First-principles data

[PET-OMat-S (machine-learned potential)] monoclinic Li3Tl2Br5 [C2/m, #12]: shear modulus (Hill average) = 7.65 GPa, Young's modulus (Hill average) = 19.83 GPa, Poisson's ratio (Hill average) = 0.295, longitudinal speed of sound in a polycrystal = 2.349 km/s, transverse speed of sound in a polycrystal = 1.266 km/s, elastic Debye temperature = 137.2 K
[HSE06 hybrid DFT] orthorhombic Sc4PdGa3 [Pmm2, #25]: density of states within about 0.4 eV of the Fermi level = 0.528 states/eV per atom
[DFT (PBEsol)] monoclinic MgAgSe2O6 [C2/m, #12], I_Se, 1 in 6: substitution energy = 1.5 eV
[HSE06 hybrid DFT] LaPdAuAg [R3m], (11-20) surface, 9.2 Å film: calculated band gap = 0.0 eV
[DFT (PBEsol)] hexagonal ZrCrGe [P-62m, #189], (10-10) face, 5.8 Å film: mean distance to the nearest neighbour = 2.561 Å, distance between the film's outermost nuclei = 4.368 Å, shortest distance between two atoms = 2.444 Å
[r2SCAN+rVV10] monoclinic ZrVO4 [P2/c, #13], Va_V (q = 0), 24-atom cell, from the pure elements (remark: doubtful: it includes the strain energy of another functional's geometry): formation energy = 9.5 eV
[MVS] L12 MnPd3, (111) face, 11.1 Å film: spin polarisation near the Fermi level = -24.49 %, largest spin moment on one atom = 4.273 μB
[rMS-RPBEl] tetragonal BaCaSb [P4/nmm, #129]: density of states within about 0.4 eV of the Fermi level = 1.128 states/eV per atom